Computed values

Q: What does HSE06 give for Sc on Hf's site in HfZrO4 in Pc (polar orthorhombic phase, Hf and Zr in alternate (001) planes, charge +1, spin 1, about C1 symmetry, nucleus: O with 1 Hf at 2.03 Å, 1 Sc at 2.14 Å and 1 Zr at 2.15 Å, 2.65 Å from the atom with the most spin) (remark: a lower, rearranged state exists)?
A: The principal ¹⁷O hyperfine value (smallest in size) is 0.07 MHz, the principal ¹⁷O hyperfine value (middle in size) is -5.42 MHz, the principal ¹⁷O hyperfine value (largest in size) is -14.1 MHz and the core-polarization part of the isotropic ¹⁷O hyperfine coupling is 5.31 MHz.

Task: estimate the HSE06 result for Ca on Al's site next to Ge on Al's site in α-Al2O3 in R-3c (charge -1, spin 1/2, about C3 symmetry, nucleus: O with 2 Al at 1.82 to 1.84 Å, 1 Ge at 2.02 Å and 1 Ca at 2.29 Å, 2.02 Å from the atom with the most spin, mean of 3 alike) (remark: this charge is never the stable one).
Answer: principal ¹⁷O hyperfine value (smallest in size) -51.8 MHz, principal ¹⁷O hyperfine value (middle in size) -52.0 MHz, principal ¹⁷O hyperfine value (largest in size) -83.3 MHz and core-polarization part of the isotropic ¹⁷O hyperfine coupling 7.50 MHz

Q: What does HSE06 give for a vacancy–W defect pair (V(O)–W(Hf)) in monoclinic hafnium oxide in P2₁/c (charge -1, spin 3/2, on the O site with 3 Hf at a mean 2.08 Å, about C1 symmetry, nucleus: O with 2 Hf at 2.03 to 2.13 Å and 1 W at 2.07 Å, 2.07 Å from the atom with the most spin)?
A: The principal ¹⁷O hyperfine value (smallest in size) is 1.06 MHz, the principal ¹⁷O hyperfine value (middle in size) is -2.56 MHz, the principal ¹⁷O hyperfine value (largest in size) is 5.77 MHz and the core-polarization part of the isotropic ¹⁷O hyperfine coupling is 2.14 MHz.

Q: What does HSE06 give for a N–Li defect pair (N(O)–Li(Ga)) in monoclinic gallium oxide (charge +2, spin 1/2, on the Ga site with 4 O at a mean 1.84 Å and the O site with 3 Ga at a mean 1.87 Å, about C1 symmetry, nucleus: O with 1 N at 1.34 Å, 1 Li at 1.88 Å and 1 Ga at 2.15 Å, 1.34 Å from the atom with the most spin)?
A: The principal ¹⁷O hyperfine value (smallest in size) is 13.3 MHz, the principal ¹⁷O hyperfine value (middle in size) is 16.0 MHz, the principal ¹⁷O hyperfine value (largest in size) is -88.9 MHz and the core-polarization part of the isotropic ¹⁷O hyperfine coupling is 26.9 MHz.

Task: estimate the HSE06 result for Mo replacing Zn (Mo(Zn)) in wurtzite zinc oxide in P6₃mc (charge +3, spin 1/2, about Cs symmetry, nucleus: O with 4 Zn at 1.94 to 1.98 Å, 4.02 Å from the atom with the most spin, mean of 2 alike).
Answer: principal ¹⁷O hyperfine value (smallest in size) -1.71 MHz, principal ¹⁷O hyperfine value (middle in size) -1.80 MHz, principal ¹⁷O hyperfine value (largest in size) -3.30 MHz and core-polarization part of the isotropic ¹⁷O hyperfine coupling 0.25 MHz

Task: estimate the HSE06 result for Tc replacing Si (Tc(Si)) in quartz (silica) in P3₂21 (charge 0, spin 1/2, about C2 symmetry, nucleus: O with 1 Si at 1.62 Å and 1 Tc at 1.86 Å, 1.86 Å from the atom with the most spin, mean of 2 alike) (remark: the ground state is unsure).
Answer: principal ¹⁷O hyperfine value (smallest in size) 2.76 MHz, principal ¹⁷O hyperfine value (middle in size) 9.24 MHz, principal ¹⁷O hyperfine value (largest in size) -26.2 MHz and core-polarization part of the isotropic ¹⁷O hyperfine coupling 5.64 MHz

Q: What does HSE06 give for Os replacing Mg (Os(Mg)) in rock-salt magnesium oxide (charge +2, spin 1, about D4h symmetry, nucleus: O with 6 Mg at 2.09 to 2.13 Å, 3.62 Å from the atom with the most spin, mean of 8 alike)?
A: The principal ¹⁷O hyperfine value (smallest in size) is -0.04 MHz, the principal ¹⁷O hyperfine value (middle in size) is 0.07 MHz, the principal ¹⁷O hyperfine value (largest in size) is -0.52 MHz and the core-polarization part of the isotropic ¹⁷O hyperfine coupling is 0.05 MHz.

Task: estimate the HSE06 result for a Sr–Nb defect pair (Sr(Zr)–Nb(Zr)) in monoclinic zirconia (charge -2, spin 1/2, about C1 symmetry, nucleus: O with 1 Nb at 1.94 Å, 1 Zr at 1.99 Å and 1 Sr at 2.29 Å, 1.94 Å from the atom with the most spin).
Answer: principal ¹⁷O hyperfine value (smallest in size) -1.34 MHz, principal ¹⁷O hyperfine value (middle in size) 3.49 MHz, principal ¹⁷O hyperfine value (largest in size) 5.36 MHz and core-polarization part of the isotropic ¹⁷O hyperfine coupling -0.99 MHz